crystal; space group; theory; remark; mixing enthalpy with respect to P4mm K2Na2SeTe and P4mm Cs2Na2SeTe [meV/atom]
CsKNa2SeTe; P4mm; HSE06; doubtful: it includes the strain energy of another functional's geometry; 6.687